At the PET-OMat-S (machine-learned potential) level, Mo2Cr2CN3 (space group #156) shows a mean atomic volume of 9.3 Å³/atom.

At the LDA level, SnVMoSe6 (space group P3m1) (remark: doubtful: it includes the strain energy of another functional's geometry) shows a formation enthalpy of -0.39 eV per atom.

At the PET-OMat-S (machine-learned potential) level, NbZr2O6 (space group #139) (biaxially strained by +1.2% in the (110) plane) shows a mean atomic volume of 11.2 Å³/atom.

According to PW91+U, CuRh2O4 (space group Fd-3m) (at 3 GPa) (remark: doubtful: the average over energy may be far from the value at the Fermi level itself, and can even change the other way) has a D(E) averaged from about 0.4 eV below to about 0.4 eV above E_F of 0.632 states/eV per atom and a spin polarisation of the electronic states near the Fermi level of -29.85 %.

According to SCAN, ordered W0.75Mo0.25Se2 (space group #25) (under uniaxial strain of +1.6% in the [100] direction) (remark: doubtful) has a conduction-band effective mass of 0.75 mₑ.

At the PBE level, PbSnO3 (space group #38) (remark: without LO-TO splitting) shows a highest-frequency Γ mode without LO–TO splitting of 606 cm^-1.

At the PBE level, ordered Sn1.5Ge0.5SiN4 (space group #6) shows a calculated band gap of 1.03 eV.

According to MACE-MPA-0+D3(BJ) (machine-learned potential), Mo2SSe2Te (space group P3m1) (+1% biaxial strain in the (0001) plane) has a strain energy E_s of 2.275 meV/atom and an avg. in-plane stress (+ = tension) of 1.712 GPa.

According to PBEsol, Li2AgIn (space group #225) has a D(E) averaged from about 0.2 eV below to about 0.2 eV above E_F of 0.300 states/eV per atom, an average Fermi velocity of 11.01 10⁵ m/s, a VRH shear modulus G of 20.02 GPa, a polycrystalline Young's modulus (Hill) of 52.31 GPa, a stiffness matrix element C11 of 52.46 GPa and a stiffness matrix element C12 of 41.33 GPa.

According to LDA, orthorhombic PbCl2 (+2.25% biaxial (010) strain at constant perpendicular cell length) (remark: doubtful) has a directional harmonic mean hole mass ⟨1/m_h*⟩⁻¹ of 3.148 mₑ.

When unstrained SnO2 (tetragonal, P42/mnm) is measured, the band gap is 3.54 eV (300 K). At the r²SCAN level, anatase-type SnO2 (biaxially strained by +2.4% in the (001) plane) shows a calculated direct band gap of 2.621 eV.

At the PBE level, Ag6PbO5 (space group #107) (remark: doubtful) shows a D(E) averaged from about 0.4 eV below to about 0.4 eV above E_F of 0.237 states/eV per atom.